{"formula": "CoCrS2Br2", "case": "sheet, +1% uniaxial strain along a shortest lattice vector", "xc": "MACE-MPA-0 (machine-learned potential)", "energy relative to the unstrained cell [meV/atom]": 0.685, "uniaxial stress, positive in tension [N/m]": 0.839}
{"formula": "La2CoNiCu2Si4", "sg": "P4mm", "case": "+3% biaxial strain in the (110) plane", "xc": "PET-OMat-S (machine-learned potential)", "energy relative to the unstrained cell [meV/atom]": 14.59, "mean in-plane stress, positive in tension [GPa]": 4.594}
{"formula": "PoSe2", "sg": "R-3m", "case": "+1% uniaxial strain along [1-100]", "xc": "rev-vdW-DF2", "energy relative to the unstrained cell [meV/atom]": 0.507, "uniaxial stress, positive in tension [GPa]": 0.568}
{"formula": "rhombohedral LaNiO3", "case": "+1.5% biaxial strain in the (0001) plane", "xc": "SevenNet-0 (machine-learned potential)", "energy relative to the unstrained cell [meV/atom]": 3.254, "mean in-plane stress, positive in tension [GPa]": 2.988}
{"formula": "AlB2-type HfB2", "sg": "P6/mmm", "case": "+2% uniaxial strain along [1-100]", "xc": "MACE-MPA-0 (machine-learned potential)", "energy relative to the unstrained cell [meV/atom]": 6.126, "uniaxial stress, positive in tension [GPa]": 9.789}
{"formula": "TiTa4Fe5", "sg": "P4/mmm", "case": "+1.2% biaxial strain in the (001) plane", "xc": "PET-OMat-S (machine-learned potential)", "energy relative to the unstrained cell [meV/atom]": 3.255, "mean in-plane stress, positive in tension [GPa]": 3.065}
{"formula": "ordered Hg0.2Zn0.8S0.4Te0.6", "sg": "R3m", "case": "-1% biaxial strain in the (0001) plane", "xc": "PET-OMAD-S (machine-learned potential)", "energy relative to the unstrained cell [meV/atom]": 1.575, "mean in-plane stress, positive in tension [GPa]": -0.987}
{"formula": "W6CoPtNi4", "sg": "Amm2", "case": "-3% biaxial strain in the (100) plane", "xc": "SevenNet-0 (machine-learned potential)", "energy relative to the unstrained cell [meV/atom]": 30.36, "mean in-plane stress, positive in tension [GPa]": -11.76}
{"formula": "TiCoGe", "sg": "P-62m", "case": "+0.8% uniaxial strain along [0001]", "xc": "SevenNet-0 (machine-learned potential)", "energy relative to the unstrained cell [meV/atom]": 0.231, "uniaxial stress, positive in tension [GPa]": 0.665}
{"formula": "Co4Ni4N", "sg": "I4/mmm", "case": "+2.4% uniaxial strain along [001]", "xc": "hybrid DFT (HSE06)", "remark": "doubtful", "energy relative to the unstrained cell [meV/atom]": 3.901, "uniaxial stress, positive in tension [GPa]": 4.852}
{"formula": "In3NP2", "sg": "P3m1", "case": "+1.6% biaxial strain in the (0001) plane, other dimensions held", "xc": "DFT-PBEsol", "energy relative to the unstrained cell [meV/atom]": 5.476, "mean in-plane stress, positive in tension [GPa]": 2.556}
{"formula": "HgCr2O4", "sg": "I41/amd", "case": "-3% biaxial strain in the (100) plane, other dimensions held", "xc": "DFT (r2SCAN)", "remark": "doubtful", "energy relative to the unstrained cell [meV/atom]": 27.47}
{"formula": "C2H6Cl5TaTe", "sg": "Cmc21", "case": "+3.6% shear strain between [010] and [001]", "xc": "r2SCAN+D3(BJ)", "energy relative to the unstrained cell [meV/atom]": 0.415, "shear stress [GPa]": 0.212}
{"formula": "WTiSn2Se8", "sg": "C2/m", "case": "+1% biaxial strain in the (001) plane, other dimensions held", "xc": "DFT-PBEsol", "energy relative to the unstrained cell [meV/atom]": 0.962, "mean in-plane stress, positive in tension [GPa]": 0.656}
{"formula": "UHg2", "sg": "P6/mmm", "case": "+3.6% biaxial strain in the (0001) plane", "xc": "MACE-MPA-0 (machine-learned potential)", "energy relative to the unstrained cell [meV/atom]": 26.48, "mean in-plane stress, positive in tension [GPa]": 4.653}
{"formula": "Mg3Ni2PdGa3", "sg": "P-6", "case": "+1% uniaxial strain along [11-20]", "xc": "DFT-PBEsol", "remark": "doubtful", "energy relative to the unstrained cell [meV/atom]": 0.439}
{"formula": "Fe2Pd3Pt2Ni", "sg": "Amm2", "case": "-4.5% uniaxial strain along [010]", "xc": "MACE-MPA-0 (machine-learned potential)", "energy relative to the unstrained cell [meV/atom]": 25.19, "uniaxial stress, positive in tension [GPa]": -13.69}
{"formula": "ordered Hf0.5Ti0.5Rh3In2", "sg": "Amm2", "case": "+2% biaxial strain in the (001) plane", "xc": "PET-MAD-S 1.6 (machine-learned potential)", "remark": "doubtful: it relaxed to a cell whose proportions differ from the given one's by over 8%", "energy relative to the unstrained cell [meV/atom]": 8.500, "mean in-plane stress, positive in tension [GPa]": 4.037}
{"formula": "CuNiSbS3", "sg": "P212121", "case": "-1% biaxial strain in the (001) plane", "xc": "SevenNet-l3i5+D3(BJ) (machine-learned potential)", "remark": "doubtful: it relaxed to a cell whose proportions differ from the given one's by over 8%", "energy relative to the unstrained cell [meV/atom]": 0.740, "mean in-plane stress, positive in tension [GPa]": -0.667}
{"formula": "Cd2ZnS2Te", "sg": "P3m1", "case": "-1.5% uniaxial strain along [1-100]", "xc": "DFT (LDA)", "energy relative to the unstrained cell [meV/atom]": 0.777, "uniaxial stress, positive in tension [GPa]": -0.727}
{"formula": "chalcopyrite CuBSe2", "case": "-1.5% biaxial strain in the (001) plane", "xc": "PET-MAD-S 1.6+D3(BJ) (machine-learned potential)", "energy relative to the unstrained cell [meV/atom]": 3.327, "mean in-plane stress, positive in tension [GPa]": -2.178}
{"formula": "Rb2SiSb2", "sg": "Ibam", "case": "+0.5% biaxial strain in the (010) plane", "xc": "DFT-PBEsol", "energy relative to the unstrained cell [meV/atom]": 0.264, "mean in-plane stress, positive in tension [GPa]": 0.220}
{"formula": "W3MoO12", "sg": "I4mm", "case": "+2.4% uniaxial strain along [100], other dimensions held", "xc": "PET-OMAD-S (machine-learned potential)", "energy relative to the unstrained cell [meV/atom]": 12.00, "uniaxial stress, positive in tension [GPa]": 11.23}
{"formula": "RhSb2", "sg": "P21/c", "case": "+1.2% uniaxial strain along [100]", "xc": "N12", "energy relative to the unstrained cell [meV/atom]": 1.251, "uniaxial stress, positive in tension [GPa]": 1.694}
{"formula": "Sc2CoAl4Ge2", "sg": "I4/mmm", "case": "-1.2% biaxial strain in the (100) plane", "xc": "PET-OMat-S (machine-learned potential)", "energy relative to the unstrained cell [meV/atom]": 3.278, "mean in-plane stress, positive in tension [GPa]": -2.620}
{"formula": "yttrium tantalate (YTaO4)", "sg": "Cmc21", "case": "+3% uniaxial strain along [001]", "xc": "PET-MAD-S 1.6+D3(BJ) (machine-learned potential)", "energy relative to the unstrained cell [meV/atom]": 6.544, "uniaxial stress, positive in tension [GPa]": 5.449}
{"formula": "tungsten bronze K2LaNb5O15", "case": "-2.4% biaxial strain in the (001) plane", "xc": "CHGNet 0.3.0+D3(BJ) (machine-learned potential)", "energy relative to the unstrained cell [meV/atom]": 15.74, "mean in-plane stress, positive in tension [GPa]": -7.634}
{"formula": "Co2Ni3Pd3", "sg": "P2/m", "case": "-1% uniaxial strain along [010]", "xc": "EAM (force field)", "energy relative to the unstrained cell [meV/atom]": 0.577, "uniaxial stress, positive in tension [GPa]": -1.493}
{"formula": "BaOsGeO6", "sg": "P312", "case": "+3.6% shear strain between [1-100] and [11-20]", "xc": "DFT-PBEsol", "energy relative to the unstrained cell [meV/atom]": 2.875, "shear stress [GPa]": 1.796}
{"formula": "Cd6LaSc", "sg": "P4/mmm", "case": "+0.8% biaxial strain in the (001) plane", "xc": "PET-OMAD-S (machine-learned potential)", "energy relative to the unstrained cell [meV/atom]": 0.436, "mean in-plane stress, positive in tension [GPa]": 0.392}
{"formula": "GaAl4N2P3", "sg": "I-4m2", "case": "+1% uniaxial strain along [001], other dimensions held", "xc": "DFT (r2SCAN)", "energy relative to the unstrained cell [meV/atom]": 0.706, "uniaxial stress, positive in tension [GPa]": 1.509}
{"formula": "Mn3B4", "sg": "Immm", "case": "-2.4% biaxial strain in the (100) plane, other dimensions held", "xc": "MACE-MPA-0 (machine-learned potential)", "energy relative to the unstrained cell [meV/atom]": 20.73, "mean in-plane stress, positive in tension [GPa]": -19.13}